Calculations on the reaction RuCp2 → Ru(C5H5)* + C5H5* (RuCp2 = bis(cyclopentadienyl)ruthenium) on bare amorphous HfO2 surface (1.19 nm² supercell, gas pressure 10 Pa) with transition-state theory on optB88-vdW//r2SCAN+rVV10 (remark: r2SCAN+rVV10 missed its lab check on sticking probabilities; an approximate top, which may be no true saddle; one patch of a glass that a learned potential made; the product can fall back, so it assumes a further step that takes 1 s) yield a log10(net TOF / s⁻¹) at 150 °C, without competing reactions of -7.1, a log10(net TOF / s⁻¹) at 250 °C, without competing reactions of -6.8, a log10(net TOF / s⁻¹) at 350 °C, without competing reactions of -7.8 and a log10(net TOF / s⁻¹) at 450 °C, without competing reactions of -8.5. With r2SCAN+rVV10, we obtain for H2 adsorbed on Cu2O(100) with 5.6 bridging OH per nm² (a model of copper's native oxide), carrying the product of Ru(C6H6)(chd) → C12H13Ru* + H* (by C-H scission, and then H2O leaves to the gas, taking the surface's OH with it) (1.43 nm² cell) (remark: the precursor's own reaction is doubtful) a change in the cell's dipole moment on adsorption (positive if its positive end points outward) of 0.01 e Å, a ZPE correction to the adsorption energy of 0.07 eV and an entropy of adsorption in the harmonic approximation at 250 °C and 1 bar of -80 J/(mol K). Calculations on the reaction [C6H6N]* + TiBr4 → Br* + [C6H6N]TiBr3 at a full inhibitor layer of aniline (bound by aniline → C6H6N* + ½ H2; 4.5 per nm²) on clean (100)-oriented TiN surface (1.78 nm² of surface per supercell) with r2SCAN+rVV10 yield a QTAIM charge of the reacting N atom at the transition state of -1.27 e and a QTAIM charge of the reacting Br atom at the transition state of -0.60 e. Calculations on the reaction [C2H4S2]H* + Ru(EtCp)2 → [C2H4S2]Ru(EtCp)* + EtCpH (Ru(EtCp)2 = bis(ethylcyclopentadienyl)ruthenium) at a full inhibitor layer of 1,2-ethanedithiol (bound by ethanedithiol + NH2* → C2H5S2* + NH3; 3.4 per nm²), less one molecule per cell, on a-Si3N4 with an areal density of 4.3 per nm² for NH2 and 4.3 per nm² for NH (1.16 nm² of surface per supercell) with optB88-vdW//r2SCAN+rVV10 (remark: not checked against measurements; its edge-sharing tetrahedra may be unusually reactive; one patch of a glass that a learned potential made; the reference layer relaxed to a lower form; the slab has a lower form) yield a reaction energy to the adsorbed products, relative to the separated reactants of -0.61 eV and a reaction energy from the separated reactants to the separated products of 1.53 eV.